Calculated properties

Task: estimate the r2SCAN+rVV10 result for Ru₂SiGe (No. 225).
Answer: near-Fermi-level density of states (DOS, window half-width ≈ 0.4 eV) 0.190 states/eV per atom

Q: What does MS-B86bl give for Ti₂NbSb (No. 123)?
A: The atomic volume is 18.1 A^3/atom.

Task: estimate the BEEF-vdW result for Ru₃CuZn₄ (No. 63).
Answer: near-Fermi-level density of states (DOS, window half-width ≈ 0.4 eV) 0.999 states/eV per atom

Q: What does PET-OMat-S (machine-learned potential) give for an isolated sheet of HfTaS₂Se₂ (under an in-plane biaxial strain of +4.8%)?
A: The E_strain is 42.65 meV atom⁻¹ and the mean in-plane 2D stress (positive = tensile) is 3.527 N/m.

Task: estimate the GGA-PBEsol result for Mn8Ru3Pd (P4/mmm) (remark: doubtful).
Answer: second-order elastic constant C13 150.7 GPa, second-order elastic constant C33 256.8 GPa, second-order elastic constant C44 136.5 GPa, largest on-site spin moment 3.243 μ_B and Poisson's ratio ν_H in the Hill approximation 0.320

Task: estimate the r²SCAN result for TlSe-type indium(II) telluride ((100) in-plane biaxial strain of -0.8%).
Answer: c-axis lattice parameter 7.151 angstrom, density 6.099 g cm⁻³, avg. NN distance r_NN 3.014 angstrom, shortest Te–X distance (X in the first shell) 2.827 angstrom, longest Te bond length in the first coordination shell 2.827 angstrom and relative change in the (100) interplanar spacing 0.652 %
Experimentally, unstrained InTe (B37, I4/mcm) has a = 8.444, c = 7.136 Å. Experimentally, unstrained InTe (I4/mcm) has a density of 6.29 g/cm³ (298 K).

Task: estimate the MN15-L result for Se₂S (No. 4) ((001) in-plane biaxial strain of -2.4%).
Answer: harmonic mean of the directional hole effective masses 1.088 mₑ

Task: estimate the rMS-RPBEl result for Ni₃Te₄ (No. 12) (remark: doubtful: it includes the strain energy of another functional's geometry).
Answer: E_form -0.24 eV/atom

Q: What does r²SCAN give for Pb₂MgSbAs (No. 36)?
A: The E_form is -0.21 eV/atom.

Task: estimate the MACE-MPA-0 (machine-learned potential) result for Ca2SrUO6 (R-3).
Answer: E_form -3.27 eV/atom

Q: What does GGA-PBEsol give for IrAlO₄ (No. 109) (-2% strain applied along the [110] axis)?
A: The atomic volume is 9.7 A^3/atom.

Task: estimate the LDA result for RuCo (Pmma).
Answer: net magnetization 0.27 μ_B/atom